{"compound": "CdI2-type SiS2", "space_group": "No. 164", "system": "+3.6% shear strain between [11-20] and [0001]", "method": "r2SCAN+rVV10", "average nearest-neighbor distance [Å]": 2.301, "minimum first-shell coordination distance d_min of S [Å]": 2.301, "maximum first-shell S–neighbour separation r_max [Å]": 2.307}